Calculations on the gas-phase reaction Rh(C5Me5)(CO)2 → Rh(CO)2 + C5Me5 with a collision-limit estimate on ωB97M(2)//PBE0-D3(BJ) (remark: not checked against measurements; far from the other functionals) yield a log₁₀ of the upper-bound high-pressure-limit rate coefficient in s⁻¹ at 200 °C of -23.6, a log₁₀ of the upper-bound high-pressure-limit rate coefficient in s⁻¹ at 300 °C of -15.8 and a log₁₀ of the upper-bound high-pressure-limit rate coefficient in s⁻¹ at 400 °C of -10.3.
Calculations on the gas-phase reaction RhCp(CO)(OH2) → RhCp(OH2) + CO with a collision-limit estimate on PBE0-D3(BJ) (remark: not checked against measurements) yield a log₁₀ of the upper-bound high-pressure-limit rate coefficient in s⁻¹ at 200 °C of -4.7, a log₁₀ of the upper-bound high-pressure-limit rate coefficient in s⁻¹ at 300 °C of -0.6 and a log₁₀ of the upper-bound high-pressure-limit rate coefficient in s⁻¹ at 400 °C of 2.3.
With a collision-limit estimate on PBE0-D3(BJ), we obtain for the gas-phase reaction SnCl3(acac) → SnCl3 + acac (acac: acetylacetonato) (remark: not checked against measurements) a log₁₀ of the upper-bound high-pressure-limit rate coefficient in s⁻¹ at 200 °C of -11.6, a log₁₀ of the upper-bound high-pressure-limit rate coefficient in s⁻¹ at 300 °C of -6.0 and a log₁₀ of the upper-bound high-pressure-limit rate coefficient in s⁻¹ at 400 °C of -2.1.
Calculations on the gas-phase reaction Al(SH)3 → Al(SH)2 + SH with a collision-limit estimate on r2SCAN-D4//PBE0-D3(BJ) (remark: not checked against measurements) yield a log₁₀ of the upper-bound high-pressure-limit rate coefficient in s⁻¹ at 200 °C of -23.4, a log₁₀ of the upper-bound high-pressure-limit rate coefficient in s⁻¹ at 300 °C of -16.2 and a log₁₀ of the upper-bound high-pressure-limit rate coefficient in s⁻¹ at 400 °C of -11.2.
Calculations on the gas-phase reaction TaMe2 → TaMe + Me with a collision-limit estimate on ωB97M(2)//PBE0-D3(BJ) (remark: not checked against measurements; a ground state's spin is unsure) yield a log₁₀ of the upper-bound high-pressure-limit rate coefficient in s⁻¹ at 200 °C of -16.8, a log₁₀ of the upper-bound high-pressure-limit rate coefficient in s⁻¹ at 300 °C of -10.9 and a log₁₀ of the upper-bound high-pressure-limit rate coefficient in s⁻¹ at 400 °C of -6.8.
Calculations on the gas-phase reaction Nb(NtBu)(OtBu)3 → Nb(NtBu)(OtBu)2 + OtBu with a collision-limit estimate on PBE0-D3(BJ) (remark: not checked against measurements) yield a log₁₀ of the upper-bound high-pressure-limit rate coefficient in s⁻¹ at 200 °C of -27.4, a log₁₀ of the upper-bound high-pressure-limit rate coefficient in s⁻¹ at 300 °C of -18.8 and a log₁₀ of the upper-bound high-pressure-limit rate coefficient in s⁻¹ at 400 °C of -12.8.
Calculations on the gas-phase reaction Be(NEt2)2 → Be(NEt2) + NEt2 with a collision-limit estimate on ωB97M-V//PBE0-D3(BJ) (remark: not checked against measurements) yield a log₁₀ of the upper-bound high-pressure-limit rate coefficient in s⁻¹ at 200 °C of -29.5, a log₁₀ of the upper-bound high-pressure-limit rate coefficient in s⁻¹ at 300 °C of -20.9 and a log₁₀ of the upper-bound high-pressure-limit rate coefficient in s⁻¹ at 400 °C of -14.9.
With a collision-limit estimate on ωB97M-V//PBE0-D3(BJ), we obtain for the gas-phase reaction TiCl3(OMe) → TiCl2(OMe) + Cl (remark: not checked against measurements) a log₁₀ of the upper-bound high-pressure-limit rate coefficient in s⁻¹ at 200 °C of -22.5, a log₁₀ of the upper-bound high-pressure-limit rate coefficient in s⁻¹ at 300 °C of -15.4 and a log₁₀ of the upper-bound high-pressure-limit rate coefficient in s⁻¹ at 400 °C of -10.5.